DFT results

When Bi2Pd3O8 [C2/m, monoclinic] is calculated with DFT-r2SCAN, the elastic constant (C46) is 10.8 GPa.
When Zr2BS MAX phase is calculated with DFT-r2SCAN, the elastic constant (C11) is 277 GPa, the elastic constant (C12) is 80.7 GPa, the elastic constant (C13) is 80.0 GPa, the elastic constant (C33) is 297 GPa and the elastic constant (C44) is 119 GPa.